Computed values

crystal  symmetry  functional  remark  maximum zone-center phonon frequency (no LO-TO splitting) [cm^-1]
Y2PdZnO6  No. 148  MACE-MPA-0 (machine-learned potential)  without LO-TO splitting  568